Computed values

PdNi<sub>2</sub>Ta [Pmmn] / EAM (force field) / cell volume per atom: 13.4 A^3/atom
AlInZrTa [P4mm] / PBEsol / cell volume per atom: 18.7 A^3/atom
Au<sub>8</sub>PtBa<sub>3</sub> [R-3m] / PBEsol / density of states within about 0.4 eV of the Fermi energy: 0.457 states/eV per atom
YbPd2Pt [P4/mmm] / rVV10+SOC / calculated bandgap energy: 0.00 eV
MoY<sub>2</sub>O<sub>2</sub> [I4/mmm] / PBEsol / cell volume per atom: 18.2 A^3/atom
WZrSe<sub>4</sub> [Cm] / LDA / density of states within about 0.4 eV of the Fermi energy: 0.562 states/eV per atom
Ta<sub>2</sub>ZrN [P4/nmm] / PET-OMat-S (machine-learned potential) / cell volume per atom: 15.5 A^3/atom
Al<sub>2</sub>SSe<sub>2</sub> [I4<sub>1</sub>md] / HSE06+BSE / 589 nm reflectivity: 16.39 % / 589 nm refractive index: 2.360
SrH<sub>2</sub>S<sub>2</sub>, 2D form, two layers, turned 180°, H over S / HSE06+D3 / CBM depth below vacuum: 1.10 eV
SnPbCdZnK<sub>2</sub>Rb<sub>2</sub> [Cm], 2 + 2 superlattice / TASK / calculated bandgap energy: 0.81 eV
Cr<sub>2</sub>V [I4/mmm] / TM (remark: doubtful: it includes the strain energy of another functional's geometry) / heat of formation: -0.06 eV/atom
Ni<sub>2</sub>TiGe<sub>2</sub> [I4/mmm] / MACE-MPA-0 (machine-learned potential) / polycrystalline shear modulus in the Voigt-Reuss-Hill approximation: 58.03 GPa / Young's modulus E in the Hill approximation: 156.2 GPa / elastic stiffness constant C<sub>11</sub>: 207.3 GPa / elastic stiffness constant C<sub>12</sub>: 153.3 GPa / elastic stiffness constant C<sub>13</sub>: 133.2 GPa / elastic stiffness constant C<sub>33</sub>: 273.7 GPa
ordered Hf<sub>0.5</sub>Zr<sub>0.5</sub>C [P6<sub>3</sub>/mmc] / r2SCAN / density of states within about 0.4 eV of the Fermi energy: 0.164 states/eV per atom
HfCrCN [Pmma], 2 + 2 superlattice / HSEsol / net spin moment: 0.68 μ_B/atom
Mn<sub>2</sub>La [Fd-3m] / LDA (remark: not the ground state) / net spin moment: 1.01 μ_B/atom
Ta3FeNi [Cmmm], 1 + 1 superlattice / r2SCAN (remark: doubtful) / heat of formation: -0.02 eV/atom
AgGaSeS [Pmm2], 1 + 1 superlattice / optPBE-vdW / polycrystalline shear modulus in the Voigt-Reuss-Hill approximation: 17.00 GPa / Young's modulus E in the Hill approximation: 46.12 GPa / highest phonon frequency at q = 0 for the cell used in the calculation: 306.8 cm⁻¹ / Poisson's ratio (Hill): 0.356 / polycrystalline longitudinal elastic wave velocity v<sub>l</sub>: 3.919 km/s / isotropic aggregate V<sub>S</sub>: 1.851 km/s
SnFeTaLi [F-43m] / PBEsol / m<sub>e</sub>*: 0.48 mₑ
Al<sub>3</sub>CuRh<sub>2</sub>Pt<sub>2</sub> [Pmmm], 3 + 3 superlattice / PBEsol / cell volume per atom: 13.6 A^3/atom
Cu2InAlS2TeSe [P1], 3 + 3 superlattice / r2SCAN / hole eff. mass (directional harmonic avg.): 0.433 mₑ
In<sub>2</sub>NaKAs<sub>2</sub> [P2<sub>1</sub>/m], 2 + 2 superlattice / HSE06 / heat of formation: -0.48 eV/atom
IrRhSi2 [Pmn21], 2 + 2 superlattice / PET-OMat-S (machine-learned potential) / polycrystalline shear modulus in the Voigt-Reuss-Hill approximation: 93.92 GPa / Young's modulus E in the Hill approximation: 243.8 GPa / Poisson's ratio (Hill): 0.298 / polycrystalline longitudinal elastic wave velocity v<sub>l</sub>: 5.644 km/s / isotropic aggregate V<sub>S</sub>: 3.028 km/s / Debye temperature from elastic wave velocities: 415.4 K
CdScCsS<sub>3</sub> [Cmcm] / TPSS / photon energy at which the absorption coefficient reaches 10 μm⁻¹: 2.795 eV / 589 nm reflectivity: 21.89 % / 589 nm refractive index: 2.758 / extinction coefficient at 589 nm: 0.006 / 193 nm refractive index: 1.835 / extinction coefficient at 193 nm: 1.345
MnTe [Fm-3m] / WC (remark: not the ground state) / net spin moment: 2.12 μ_B/atom